Computed values

r2SCAN+rVV10 predicts that a substrate-free HfO₂ film 6 cation layers thick, cut parallel to the (101) plane of the tetragonal P42/nmc crystal (bare slab with 2 Nd replacing surface-layer Hf and 1 oxygen vacancy per 45 Å² in-plane cell, indices in the 3.6 × 3.6 × 5.2 Å basis) (remark: not checked against measurements; the doped film is only metastable) has a mean Nd ECoN of 6.45, a mean distance from Nd to its bonded neighbours of 2.399 Å, an average q_Bader(Nd) of 2.17 e, a distance between the two closest Nd atoms of 3.53 Å, a nearest oxygen vacancy–neodymium distance of 4.08 Å and an avg. bond-vector change (far from dopants) of 0.02 Å.